Q: What does PET-OMAD-S+D3(BJ) (machine-learned potential) give for CsKTeCl6 [F-43m] (remark: doubtful: the cell and its end members may not have kept one structure)?
A: The ΔH_mix relative to Cs₂TeCl₆ (Fm3̄m) and K₂TeCl₆ (Fm3̄m) is 3.317 meV/atom.